First-principles data

compound & space group & system & functional & result & experimental value \\
\hline
CaMg₂P₂ & P3̄m1 & - & DFT-r2SCAN & volumetric mass density 2.32 g/cc; E_compound − E_competing phases -109 meV per atom; cohesive energy Ec 3.60 eV/atom & - \\
Ca₅Al₂Bi₆ & Pbam & - & DFT-r2SCAN & formation enthalpy -0.76 eV/atom & - \\
Ti₃Cu₂O & P4₁32 & - & r²SCAN+DMFT at 600 K with a fixed double counting, paramagnetic & calculated paramagnetic-phase band gap from dynamical mean-field theory 0.0 eV; DMFT mass renormalization 1.26; electronic specific heat coefficient γ per formula unit from dynamical mean-field theory 15.5 mJ/(mol K²); DMFT local moment μ_loc (instantaneous) 1.61 Bohr magnetons; local magnetic moment at long times in dynamical mean-field theory 0.25 Bohr magnetons & - \\
Cd8Te7S & F-43m & - & r²SCAN+rVV10 & volumetric mass density 5.69 g/cc; E_compound − E_competing phases 18 meV per atom; cohesive energy Ec 2.48 eV/atom & - \\
KCu₂NbS₄ & Ama2 & carriers: both & HSE06 with spin-orbit coupling where it matters, at 300 K & density of states effective mass for electrons mde with the HSE06 hybrid functional 4.75 m_0; valence-band DOS effective mass md* from HSE06 1.71 m_0 & - \\
TbAgGa2 & Cmcm & (041) surface & DFT-r2SCAN & WF 3.87 eV & - \\
(112) Mg₇In₅ surface & P4/mmm & - & DFT-r2SCAN & WF 3.80 eV & - \\
Mg2BN2Br & C2/c & (001) surface & DFT-r2SCAN & E_vac − E_VBM 6.05 eV & - \\
KCrF3 & C2/m & - & r²SCAN+U & shear modulus 20 GPa; E-modulus 53 GPa & - \\
(100) TaCuAl surface & Amm2 & - & DFT-r2SCAN & surface energy γ 2.32 J m⁻² & - \\
Sr₄Cr₃O₁₀ & I4/mmm & - & DFT-r2SCAN & volumetric mass density 5.50 g/cc; E_compound − E_competing phases 14 meV per atom; cohesive energy Ec 5.44 eV/atom; N(EF) 0.29 per eV per atom & - \\
BaAl4Se7 & Pc & - & evGW0 & calculated band gap Eg 4.38 eV & - \\
(112̄1) Mn₂Fe₇ surface & P3̄m1 & - & DFT-r2SCAN & surface energy γ 2.27 J m⁻² & - \\
(0001) ZrTi₂ surface & P6/mmm & - & DFT-r2SCAN & surface energy γ 1.97 J m⁻² & - \\
Al₃BN₄ & Cm & - & DFT-r2SCAN & formation enthalpy -1.31 eV/atom & - \\
B2 ZrCo & - & - & DFT-r2SCAN & max. atomic moment 1.50 Bohr magnetons; magnetisation μ0M 0.35 T; unsigned degree of spin polarisation at EF 56 %; magnetic energy difference ΔE = E_other − EFM (lowest-energy other order) 17 meV per magnetic atom & - \\
Rb₂Mn₃S₄ & Ibam & - & DFT-HSE06 & calculated direct band gap 3.61 eV & - \\
orthorhombic CaMoO₃ & - & - & r²SCANh & formation enthalpy -2.62 eV/atom & formation enthalpy = -1238 kJ/mol \\
Li₂Ca₄Si₄O₁₃ & P1̄ & - & DFT-r2SCAN & bulk modulus K 86 GPa & - \\
(011) Fe₃Al₂Si₄ surface & Cmcm & no spin & DFT-r2SCAN & WF 4.46 eV & - \\
Fe3Ge & Pm-3m & - & DFT-r2SCAN & volumetric mass density 8.11 g/cc; E_compound − E_competing phases -17 meV per atom; cohesive energy Ec 4.54 eV/atom; N(EF) 0.35 per eV per atom & - \\
Th₂AlSi₂ & P4/mbm & - & DFT-r2SCAN & calculated band gap Eg 0.00 eV & - \\
(031) Y₃Ag surface & Pnma & - & DFT-r2SCAN & surface energy γ 1.12 J m⁻² & - \\
TaWSi & Pnma & - & DFT-r2SCAN & mean atomic volume 15.4 A^3/atom & - \\